At the r²SCAN+rVV10 level, a (010) slab of Ca2 Mg1 Sb2 [Cmc2_1, no. 36] (outermost layer Ca, subsurface Sb) shows a tensile surface stress averaged over directions of -0.3 N/m. According to r2SCAN, a (100) slab of Hf1 Sb1 [P2_13, no. 198] (outermost layer Hf1 Sb1, subsurface Hf1 Sb1) has a tensile surface stress averaged over directions of 1.9 N/m. According to r2SCAN, a (110) slab of In1 La2 Ni2 [Pbam, no. 55] (outermost layer In, subsurface Ni) has a tensile surface stress averaged over directions of 1.0 N/m. According to r2SCAN, a (001) slab of Ba2 Cl2 Cu3 O4 [I4/mmm, no. 139] (outermost layer half a layer of Cl, subsurface Ba) has a tensile surface stress averaged over directions of 0.1 N/m. At the r2SCAN level, a (100) slab of Ga3 Ir1 Rh2 [P4/mmm, no. 123] (outermost layer half a layer of Ga, subsurface Rh2Ir) shows a tensile surface stress averaged over directions of 2.3 N/m. According to r2SCAN, a (100) slab of Bi2 Ni1 O6 [P4_2/mnm, no. 136] (outermost layer 3 O, subsurface Bi2Ni) has a tensile surface stress averaged over directions of 1.5 N/m. At the r2SCAN level, the (10-11) surface of Y2Co3Ni [R-3m] (ending in half a plane of Co over Y) shows a tensile surface stress averaged over directions of 3.7 N/m. According to r2SCAN, a (0001) slab of Hf1 Sn4 Ti6 [R-3m, no. 166] (outermost layer Sn, subsurface 3 Ti) has a tensile surface stress averaged over directions of 3.0 N/m.